DFT results

[r²SCAN] 3C-SiC(001)–Eu interface: interface energy = 1.10 J/m²
[r²SCAN] RuB2 on Si(110): interface energy = 0.91 J/m²